Simulation summary

Compound	Symmetry	System	Functional	Remark	Result
tetragonal Al₅NiIrRu₃	P4mm, tetragonal	-	DFT (PBEsol)	-	a 2.973 Å; c lattice constant 14.64 Å
orthorhombic Ni₃CoSi₄	Pmc2₁, orthorhombic	(110) facet, 8.5 Å thin film	DFT (PBEsol)	-	workfunction 4.71 eV
hexagonal Sc₄C₂SbTe	P6̄m2, hexagonal	(112̄0) facet, 6.9 Å thin film	hybrid DFT (HSE06)	-	ionisation energy 4.32 eV
tetragonal Ga₃ZnPt₄La₂	P4̄m2, tetragonal	neutral Pt-on-Ga antisite defect (Pt(Ga)) (5-fold site), 30 atoms per supercell	hybrid DFT (HSE06)	-	density of states within about 0.4 eV of the Fermi energy 0.494 states/eV per atom
monoclinic ordered Pb₄Se₁.₅S₁.₅	C2/m, monoclinic	-	HISS	-	computed energy gap 0.00 eV
Ag2ClBr	I-42d	-	optPBE-vdW	-	E_f -0.55 eV/atom
monoclinic Al₂GaInSe₆	Cm, monoclinic	-	SCAN	-	computed energy gap 1.22 eV
boron monoselenide (BSe)	-	2D slab	LAK	-	electron affinity (EA) 2.46 eV
trigonal Ni₂SbTe₃	P3̄m1, trigonal	Mn on the Ni site (Mn(Ni)) (next to 6 Te), 1 out of 12	HISS	-	spin polarisation of the electronic states near the Fermi level 20.61 %; net spin magnetic moment per cell 7.187 Bohr magnetons; largest atomic spin magnetic moment 4.545 Bohr magnetons
TiMoAlC	P63mc	neutral C-on-Al antisite, 32-atom cell, from the pure elements	DFT (r2SCAN)	-	formation energy E_f 4.47 eV
orthorhombic ordered CdS₀.₆Se₀.₄	Immm, orthorhombic	(100) facet, 7.7 Å thin film	DFT-LDA	doubtful: it includes the strain energy of another functional's geometry	specific surface energy 0.70 J/m^2
tetragonal In₂Ru	P4/mmm, tetragonal	neutral Ru vacancy (V(Ru)), supercell of 24 atoms, under indium-rich conditions	TPSS	doubtful: it includes the strain energy of another functional's geometry	formation energy E_f 0.36 eV
tetragonal GaAgMg₂Ba	I4mm, tetragonal	(100) facet, 4.7 Å thin film	hybrid DFT (HSE06)	doubtful: it includes the strain energy of another functional's geometry	specific surface energy 0.71 J/m^2
rhombohedral Ta₃C₂	R3̄m, rhombohedral	-	rev-vdW-DF2	-	density of states within about 0.4 eV of the Fermi energy 0.333 states/eV per atom
RbCrC2O6	R-3	Si substituting for C, 1 in 8	DFT (PBEsol)	-	net spin magnetic moment per cell 12 Bohr magnetons; largest atomic spin magnetic moment 2.557 Bohr magnetons
Cs5CuBi2	R-3m	neutral Cs vacancy (14-fold site), 32-atom cell, from the pure elements	SevenNet-0+D3(BJ) (machine-learned potential)	-	formation energy E_f 0.18 eV
rhombohedral Pd₅Pt₃	R3̄m, rhombohedral	Ni on the Pd site (Ni(Pd)) (site 3 of 3), 1 out of 20	hybrid DFT (HSE06)	doubtful: the cells may be in different spin or electronic states, so their differences needn't come from the stated change	density of states within about 0.4 eV of the Fermi energy 0.583 states/eV per atom
trirutile magnesium ditantalate	-	Mo on the Mg site (Mo(Mg)), 1 out of 4	HISS	doubtful: differences from other cells or methods may come from unequal k-meshes, smearings or other settings	largest atomic spin magnetic moment 1.435 Bohr magnetons
monoclinic Lu₄Y₄C₃N	C2/m, monoclinic	-	PET-MAD-S 1.6 (machine-learned potential)	-	E_f -0.70 eV/atom
Hf3Ti4TaN8	R-3m	neutral Ti vacancy (site 2 of 2), 32-atom cell, from the pure elements	DFT (PBEsol)	-	formation energy E_f 3.18 eV
monoclinic PdN₂O₆	P2₁/c, monoclinic	-	r²SCAN+rVV10	-	hole effective mass (harmonic mean over directions) 3.489 mₑ
rhombohedral VMgI₄	R3̄m, rhombohedral	Sr on the Mg site (Sr(Mg)), 1 out of 4	rVV10	-	energy of substitution -1.45 eV
rhombohedral NiBiF₆	R3̄, rhombohedral	Ge on the Bi site (Ge(Bi)), 1 out of 4	DFT (PBEsol)	doubtful	net spin magnetic moment per cell 5 Bohr magnetons
FeYF₆	-	2D slab	DFT (PBEsol)	-	largest atomic spin magnetic moment 4.049 Bohr magnetons
chalcopyrite zinc silicon nitride	-	Cu on the Zn site (Cu(Zn)), 1 out of 10	DFT (r2SCAN)	-	net spin magnetic moment per cell 1 Bohr magnetons; largest atomic spin magnetic moment 0.546 Bohr magnetons
orthorhombic CrNb₅	Cmmm, orthorhombic	(010) facet, 20.0 Å thin film	hybrid DFT (HSE06)	-	computed energy gap 0.00 eV
cubic ZnRh₂Hf	Fm3̄m, cubic	-	DFT (r2SCAN)	-	density of states within about 0.4 eV of the Fermi energy 0.244 states/eV per atom
monoclinic AgBaSbSe₃	P2₁/m, monoclinic	(001) facet, 9.0 Å thin film	DFT (PBEsol)	-	electron affinity (EA) 4.05 eV
A15 AuTa₃	-	W on the Ta site (W(Ta)), 1 out of 24	r²SCAN+rVV10	-	energy of substitution 0.54 eV
tetragonal MnCrVTi	P4mm, tetragonal	(110) facet, 8.2 Å thin film	DFT (PBEsol)	-	workfunction 4.65 eV
D023 Ag₃Mg	-	-	hybrid DFT (HSE06)	-	density of states within about 0.2 eV of the Fermi energy 0.208 states/eV per atom
SrMn2F6	C2/m	(010) surface, 8.1 Å film	r²SCAN+rVV10	not the ground state	total magnetic moment per atom 1.11 μB per atom